Computed values

gas-phase dissociative ionization e⁻ + ZrCpMe3 → ZrMe3 + Cp⁺ + 2 e⁻ | ωB97M-V//ωB97X-D3(BJ) (remark: not checked against measurements) | thermochemical threshold energy at 0 K 12.82 eV